Calculated properties

Crystal & Space group & Functional & Formation energy [eV per atom] \\
\hline
tetragonal Mg$_3$Sr$_5$ & No. 123 & DFT-r2SCAN & 0.0 \\